Calculated properties

Compound, System, Method, Remark, C_Q (e²qQ/h) of ¹¹⁵In [MHz]
underdense amorphous InGaZnO4 of density 5.53 g/cm³, "In atom (bonded to 5 O; 2.46 Å from the defect) at an O vacancy (charge +2; the missing O was bonded to 1 In, 1 Ga and 2 Zn; nearest metals Ga at 2.4 Å, In at 2.5 Å, Zn at 2.5 Å, Zn at 2.8 Å and Ga at 3.2 Å)", LAK on r2SCAN geometries, "such values missed their lab check, which had only other elements; a learned potential made the glass", -376